Computed values

Formula & Case & Functional & Remark & Initial-state O 1s binding-energy shift (relative to its element's mean in the defect-free film) [eV] & Initial-state O 1s binding-energy shift (relative to the same atom without the defect) [eV] \\
\hline
amorphous InGaZnO4 of low density (4.75 g/cm³) & O atom (bonded to 2 Ga and 1 Zn; 2.74 Å from the defect) at an O vacancy (charge 0; the missing O was bonded to 1 In, 1 Ga and 1 Zn; nearest metals In at 1.5 Å, Zn at 1.7 Å, Ga at 2.7 Å, Zn at 2.9 Å and Zn at 3.5 Å) & r²SCAN & not checked against measurements; a learned potential made the glass; includes a lasting rearrangement of the glass; with the core hole its sign may differ & 0.40 & 0.10 \\